Calculated properties

Crystal; Space group; Case; Functional; Remark; Result
PbSe; Cmcm, #63; conduction-band electrons; r2SCAN with spin–orbit coupling; The undoped crystal's own electrons and holes change the coefficient by 10 μV/K or more up to 10¹⁹ per cm³ at 900 K, and the second set's often at heavier doping and lower temperature too. Those values hang on the gap, and on giving electrons and holes the same relaxation time. r2SCAN usually makes a gap too narrow. HSE06 gives these bands a gap of 0.88 eV; "Seebeck coefficient α for a doping density of 1e+18/cm³ at 900 K -186 uV/K; Seebeck coefficient α for a doping density of 1e+19/cm³ at 900 K -437 uV/K; Seebeck coefficient α for a doping density of 1e+20/cm³ at 900 K -271 uV/K; Seebeck coefficient α for a doping density of 1e+21/cm³ at 900 K -111 uV/K"
beta-MoZnO₄; -; -; DFT (r2SCAN); -; "percent change in lattice parameter a per 1% change in volume 0.32; Δb/b (%) per 1% ΔV/V 0.50; percentage change in lattice constant c for a volume change of 1% 0.18"